## 47.6Al₂O₃·38.7SiO₂·13.7Li₂O glass
r2SCAN+rVV10 results
remark: a learned potential made the glass
average Z*(Al): 2.70 e
average Z*(Li): 1.07 e
average Z*(O): -1.74 e
average Z*(Si): 3.12 e

## 25.8Ga₂O₃·25.8In₂O₃·48.5SnO₂ glass
r2SCAN with HSE06's shift results
remark: a learned potential made the glass
real part of the refractive index at 633 nm: 2.049

## amorphous Ge46Ga12Sb11Se31
r2SCAN+rVV10 results
remark: a learned potential made the glass
harmonic cV at 500 K: 0.307 J g⁻¹ K⁻¹
harmonic cV at 600 K: 0.309 J g⁻¹ K⁻¹

## Ge₁₃Te₁₁Se₂₇S₄₉ glass
r2SCAN+rVV10 results
remark: a learned potential made the glass
electronic contribution to the dielectric constant: 6.35
εs: 8.18

## Ge₁₄As₂₆S₆₀ glass
r2SCAN+rVV10 results
remark: a learned potential made the glass
average Z*(As): 1.57 e
average Z*(Ge): 2.58 e
average Z*(S): -1.29 e

## amorphous Zr63Al22Cu15
r²SCAN results
remark: a learned potential made the glass
mass density: 6.08 g/cm3

## B₇₄C₇H₁₉ glass (density 2.103 g/cm³)
r2SCAN+rVV10 results
remark: a learned potential made the glass
elastic modulus: 266.299 GPa
mean coordination number ⟨r⟩: 5.753
average bond distance: 1.765 Å
ΔEf: 0.158 eV atom⁻¹
mean normal stress (positive in compression): 3.136 GPa

## Zn₂₀Sn₂₀O₆₀ glass, chlorine substituting for oxygen (Cl_O), site mean, εF = ε_VBM, chemical potentials taken from the total energies of the Cl₂ and O₂ molecules
HSE results
remark: this method failed its lab check; a learned potential made the glass
formation energy E^f[X^q] at q = +1: -0.52 eV